First-principles data

Within rev-vdW-DF2, Hf3BiSe (001) (No. 129) is found to have an E_surf of 0.2 J/m2.

Within r²SCAN+rVV10, CuTaO3 (10-11) (No. 167) is found to have an E_surf of 1.2 J/m2.